## HfTe (space group I4₁md)
SCAN results
E_f: -0.68 eV/atom

## AlAs₂In₂Sb (space group Cm)
PET-OMAD-S (machine-learned potential) results
E_f: -0.20 eV/atom